First-principles data

r2SCAN predicts that trigonal Al₂Ca₃Si₄ (P3̄m1) has a crystal density of 2.43 g/cm³, a decomposition energy ΔE_d (compound minus competing phases) of 62 meV atom⁻¹, an atomisation energy per atom of 3.97 eV atom⁻¹ and a total DOS at the Fermi energy of 0.33 per eV per atom. r2SCAN predicts that tetragonal LiO₂Y has a crystal density of 4.16 g/cm³, a decomposition energy ΔE_d (compound minus competing phases) of 32 meV atom⁻¹ and an atomisation energy per atom of 5.99 eV atom⁻¹. When LiO2Y (phase not stated) is measured, the density is 4.12 g/cm³. r2SCAN gives Ag4SiO4 (P42/n) a crystal density of 6.65 g/cm³, a decomposition energy ΔE_d (compound minus competing phases) of -9 meV atom⁻¹ and an atomisation energy per atom of 4.17 eV atom⁻¹. r2SCAN predicts that trigonal Nb₂Zr (P3̄m1) has a crystal density of 7.85 g/cm³, a decomposition energy ΔE_d (compound minus competing phases) of 71 meV atom⁻¹, an atomisation energy per atom of 6.11 eV atom⁻¹ and a total DOS at the Fermi energy of 1.23 per eV per atom. vdW-DF3-opt2 predicts that SrSnSeS (I-4m2) has a crystal density of 4.81 g/cm³ and a decomposition energy ΔE_d (compound minus competing phases) of 55 meV atom⁻¹. r2SCAN gives tetragonal Cu₃Te₂ (P4̄2₁m) a crystal density of 7.25 g/cm³, an atomisation energy per atom of 3.32 eV atom⁻¹ and a total DOS at the Fermi energy of 0.755 per eV per atom. r2SCAN predicts that tetragonal Cu₂PdTe₄W (P4̄2m) (treated as non-magnetic) has a crystal density of 7.12 g/cm³ and an atomisation energy per atom of 3.59 eV atom⁻¹. r2SCAN gives CsAgSnF6 (P312) a crystal density of 4.03 g/cm³, a decomposition energy ΔE_d (compound minus competing phases) of 22 meV atom⁻¹ and an atomisation energy per atom of 3.86 eV atom⁻¹. r²SCAN+rVV10 predicts that Ti2O3F (Pnnm) has a crystal density of 4.33 g/cm³, a decomposition energy ΔE_d (compound minus competing phases) of -8 meV atom⁻¹, an atomisation energy per atom of 6.64 eV atom⁻¹ and a total DOS at the Fermi energy of 0.26 per eV per atom. Measurements on Ti2O3F (rutile, P42/mnm) find a density of 4.26 g/cm³ (X-ray density, X-ray cell). r²SCAN+rVV10 predicts that orthorhombic CsF₄GeRb (Pnma) has a crystal density of 4.22 g/cm³, a decomposition energy ΔE_d (compound minus competing phases) of 81 meV atom⁻¹ and an atomisation energy per atom of 4.05 eV atom⁻¹. r²SCAN+rVV10 predicts that Sr5Ag6Te2 (R-3m) has a crystal density of 5.81 g/cm³, a decomposition energy ΔE_d (compound minus competing phases) of 38 meV atom⁻¹, an atomisation energy per atom of 3.37 eV atom⁻¹ and a total DOS at the Fermi energy of 0.30 per eV per atom. r2SCAN predicts that monoclinic Cl₅CsLi₃Na (Pm) has a crystal density of 2.37 g/cm³, a decomposition energy ΔE_d (compound minus competing phases) of 34 meV atom⁻¹ and an atomisation energy per atom of 3.39 eV atom⁻¹.